DFT results

GGA-PBEsol run on YCuZnP2 (space group P3m1, trigonal), hafnium substitutional on yttrium, 1 in 6 finished: substitutional energy = 1.60 eV
GGA-PBE run on ScTaC2 (space group R-3m, rhombohedral), nitrogen substitutional on carbon, 1 in 14 (remark: doubtful: it includes the strain energy of another functional's geometry) finished: substitutional energy = -2.17 eV
revPBE run on YCI, tellurium substitutional on iodine in a sheet, 1 in 8 (remark: doubtful: it includes the strain energy of another functional's geometry) finished: substitutional energy = 0.80 eV
GGA-PBEsol run on epsilon-Ag3Sn, palladium substitutional on silver (site 1 of 2), 1 in 24 finished: substitutional energy = -0.71 eV
GGA-PBE run on MoP (molybdenum monophosphide) (space group P3m1, trigonal), tellurium substitutional on phosphorus, under -0.8% of biaxial strain in the (0001) plane, 1 in 18 finished: substitutional energy = 3.32 eV
PET-OMat-S (machine-learned potential) run on WMoAl10 (space group P312), Cd substituting for Al (site 2 of 5), 1 in 30 finished: substitutional energy = 1.46 eV
PET-OMat-S (machine-learned potential) run on InGa2AlO6 (space group R3, rhombohedral), germanium substitutional on gallium (site 2 of 2), 1 in 8 finished: substitutional energy = 1.44 eV
PET-OMat-S (machine-learned potential) run on Li2MgSi (space group P-43m, cubic), platinum substitutional on lithium (site 1 of 3), 1 in 16 finished: substitutional energy = -0.99 eV